DFT results

Q: What does PET-OMat-S (machine-learned potential) give for trigonal PbMg2S3 [No. 164]?
A: The bulk modulus K is 65 GPa.

Task: estimate the r2SCAN+D4 result for a sheet of rhombohedral Te2Se [No. 160] (number of layers: 1).
Answer: computed minimum vertical band gap 1.229 eV

Task: estimate the r2SCAN+SOC result for monoclinic AlGa5As2Sb4 [No. 6].
Answer: computed HOMO-LUMO energy gap ΔEHL 0.056 eV

Task: estimate the GGA-PBEsol result for Pb substituting for Ge (Pb(Ge)) in L12 Fe3Ge (1 out of 8).
Answer: DOS within ~0.4 eV of EF 0.944 states/eV per atom, spin polarization P close to the Fermi level -52.95 %, total spin moment ms of the cell 50.13 μ_B and max. atomic spin moment ms 2.164 μ_B

Task: estimate the rSCAN result for Ti substituting for vanadium (Ti(V)) in cubic MnMoWV [No. 216] (1 out of 8) (remark: doubtful: it includes the strain energy of another functional's geometry).
Answer: substitutional energy -1.36 eV

Task: estimate the GGA-PBEsol result for Ga substituting for Al (Ga(Al)) in tetragonal Al8CuPt2Rh [No. 89] (1 out of 16).
Answer: substitutional energy 0.27 eV

Task: estimate the SevenNet-l3i5 (machine-learned potential) result for monoclinic Pt2RhCoFe8 [No. 12].
Answer: polycrystalline shear modulus in the Voigt-Reuss-Hill approximation 72.02 GPa, Young's modulus (Voigt–Reuss–Hill average) 193.6 GPa, highest Γ-point phonon frequency of the simulation cell 323.9 cm-1, energy of mixing ΔE_mix (reference states: Fe4RhPt and Fe4CoPt, both in space group Cmmm) 11.56 meV/atom, νH 0.344 and aggregate compressional wave velocity VP 5.256 km/s

Task: estimate the LDA result for Cu substituting for Cd (Cu(Cd)) (site 2 of 2) in trigonal CdHgMgTe3 [No. 156] (doped with 16.7% copper) (remark: doubtful).
Answer: total spin moment ms of the cell 0.227 μ_B and max. atomic spin moment ms 0.041 μ_B